H-passivated Si(111) (initially one H per top-layer Si) with HF added at a coverage of 2.6 nm⁻², recoil ejection of F from the surface, PKA: outermost F with 1 F–Si bond to the surface, direction: outward normal, cell: 1.15 nm², temperature: 0 K by r²SCAN molecular dynamics (remark: this method missed its lab check on differences between elements' cohesive energies; may be off, as the trajectory didn't conserve energy well; from the kinematics of one elastic head-on hit from behind, so not a sputtering threshold) → minimum He ion energy to give the threshold recoil 8.34 eV, minimum Ne ion energy to give the threshold recoil 4.80 eV, minimum Ar ion energy to give the threshold recoil 5.49 eV, minimum Kr ion energy to give the threshold recoil 7.96 eV, minimum Xe ion energy to give the threshold recoil 10.9 eV, minimum electron energy to give the threshold recoil 39.9 keV
pristine Mo(100) after an uptake of 20.2 F atoms nm⁻², recoil ejection of F from the surface, PKA: outermost F with 1 F–Mo bond to the surface, direction: outward normal, cell: 0.79 nm², temperature: 0 K by r²SCAN molecular dynamics (remark: this method missed its lab check on differences between elements' cohesive energies; not converged with the k-mesh; from the kinematics of one elastic head-on hit from behind, so not a sputtering threshold) → minimum He ion energy to give the threshold recoil 10.1 eV, minimum Ne ion energy to give the threshold recoil 5.81 eV, minimum Ar ion energy to give the threshold recoil 6.65 eV, minimum Kr ion energy to give the threshold recoil 9.64 eV, minimum Xe ion energy to give the threshold recoil 13.1 eV, minimum electron energy to give the threshold recoil 48.0 keV
amorphous Al2O3 with fluorine, reconstructed, recoil ejection of F from the surface, PKA: outermost F with 1 F–Al bond to the surface, direction: outward normal, cell: 1.11 nm², temperature: 0 K by r²SCAN molecular dynamics (remark: not checked against measurements; a learned potential made the glass; from the kinematics of one elastic head-on hit from behind, so not a sputtering threshold) → minimum He ion energy to give the threshold recoil 14.5 eV, minimum Ne ion energy to give the threshold recoil 8.36 eV, minimum Ar ion energy to give the threshold recoil 9.56 eV, minimum Kr ion energy to give the threshold recoil 13.9 eV, minimum Xe ion energy to give the threshold recoil 18.9 eV, minimum electron energy to give the threshold recoil 67.8 keV